According to GLLB-SC, beryllium carbide in No. 225 has a computed direct band gap of 5.484 eV.